Calculated properties

a-InGaZnO4 obtained at a quenching rate of 3 K ps⁻¹, Zn atom (bonded to 5 O at 1.94 to 2.32 Å), no defects, quench #5 by HSE06 on r2SCAN geometries (remark: such values missed their lab check; a learned potential made the glass) => zinc-67 quadrupolar coupling C_Q -15.4 MHz